Calculated properties

Q: What does one-shot HSE06 on r2SCAN+rVV10 orbitals and geometries give for an antipolar o-ZrO2 (011) film (Pbca, freestanding, 8 cation layers thick) (indexed on a 10.1 × 5.3 × 5.1 Å cell, with 6 H2O taken up on each face per 74 Å² cell) (remark: not checked against measurements; some molecules are loosely bound and turn easily; sensitive to the arrangement of H; the k-mesh can miss a band edge)?
A: The electron affinity (mean of both faces) is 1.39 eV.

Task: estimate the r2SCAN+rVV10 result for a slab model of the tetragonal Hf0.5Zr0.5O2 (100) surface (P42/nmc, free-standing, 8 cation layers) (indexed on a 3.6 × 3.6 × 5.2 Å cell, Hf and Zr in alternate planes, with 1 H2O taken up on each face per 37 Å² cell) (remark: not checked against measurements; it may have no barrier to the lower form; sensitive to the arrangement of H; only metastable; the k-mesh can miss a band edge).
Answer: electron affinity (from the bulk band edge, mean of both faces) 1.98 eV